Computed values

DFT-PBEsol predicts that a P-on-Si substitution (PSi) (next to 1 Ge and 3 Si) in GeSi7 (space group P-43m, cubic) (1 out of 28) has a substitution energy E_sub of 0.2 eV. DFT-PBE gives neutral Al on the Fe site (AlFe) in Fe2AlB2 MAB phase (cell size N_atoms = 25) a D(E) averaged from about 0.4 eV below to about 0.4 eV above E_F of 0.400 states/eV per atom, a spin polarization near E_F of -10.33 %, a net spin magnetic moment per cell of 10.93 μ_B and a maximum local spin moment of 1.311 μ_B. DFT (LDA) gives HfTi4VN6 (space group P3m1, trigonal) a heat of formation of -2.0 eV/atom. DFT-r2SCAN gives Cd2ZnS3 (space group C2, monoclinic) a volume per atom of 23 Å³ per atom. PBE+D3(BJ) predicts that BiSbSe2Te (space group C2/m) has a volume per atom of 29 Å³ per atom. PBE+rVV10L gives the (0 0 1) face of SrRuO3 (space group Pnma, orthorhombic) (5.5-Å-thick slab) (remark: doubtful: it includes the strain energy of another functional's geometry) a surface energy per unit area of 1.2 J m-2. DFT-PBE predicts that a Sb-on-Mg substitution (SbMg) (site 3 of 3) in Mg6ZnO7 (space group C2/m, monoclinic) (1 out of 18) has a net spin magnetic moment per cell of 1 μ_B and a maximum local spin moment of 0.513 μ_B. DFT (LDA) predicts that a neutral Mg interstitial (Mg_i) in MgZnSe2 (space group P3m1, trigonal) (cell size N_atoms = 36) has a maximum local spin moment of 0.000 μ_B.